Computed values

| Crystal | Symmetry | Case | Theory | Calculated smallest direct gap [eV] |
|---|---|---|---|---|
| Ba4O5Pb | I4 | in the Sr4PbO5 lattice | DD-RSH-CAM | 4.056 |